- Ca3LaZn8 (P3), neutral Ca vacancy (next to 3 Ca, 1 La and 12 Zn), 36-atom cell, from the pure elements: r²SCAN defect formation energy 1.18 eV
- Ga2HfZn (P4/mmm), neutral gallium-site vacancy, 32 atoms per supercell, pure elements as reference: PBEsol defect formation energy 1.27 eV
- AlC2GeTi4 (P-6m2), neutral aluminum-site vacancy, 32 atoms per supercell, pure elements as reference: r²SCAN defect formation energy 3.15 eV
- AgCr2O8Sc (I-4m2), neutral chromium-site vacancy (site 1 of 2), 36 atoms per supercell, pure elements as reference: PBEsol (remark: doubtful) defect formation energy 9.68 eV
- CaMg3O4 (Pmmm), neutral oxygen-site vacancy (site 2 of 3), 32 atoms per supercell, pure elements as reference: HSE06 defect formation energy 6.73 eV
- C3GeSi4 (Pmn21), neutral silicon-site vacancy (next to 3 C), 32 atoms per supercell, pure elements as reference: PBEsol defect formation energy 0.91 eV
- Ca4Cu3Zn (Pmm2), neutral Zn vacancy, 32-atom cell, from the pure elements: PBEsol defect formation energy 0.84 eV
- Cr3Mo4 (P6/mmm), neutral molybdenum-site vacancy (15-fold site), supercell of 28 atoms, under chromium-rich conditions: HSE06 (remark: doubtful: it includes the strain energy of another functional's geometry) defect formation energy 5.06 eV
- CrRhTi2 (P4/mmm), neutral chromium-site vacancy, 32 atoms per supercell, pure elements as reference: r2SCAN-L (remark: doubtful: it includes the strain energy of another functional's geometry) defect formation energy 1.79 eV
- CaMg6ZnO8 (P4/mmm), neutral Li interstitial, 32-atom cell, from the pure elements: SevenNet-0 (machine-learned potential) defect formation energy 2.58 eV
- FeNi6Ge (P4/mmm), neutral Ge vacancy, 32-atom cell, from the pure elements: LDA (remark: doubtful: it includes the strain energy of another functional's geometry) defect formation energy 3.16 eV
- CuMo4NbPt2 (P-4m2), neutral niobium-site vacancy, 32 atoms per supercell, pure elements as reference: r²SCAN defect formation energy 3.26 eV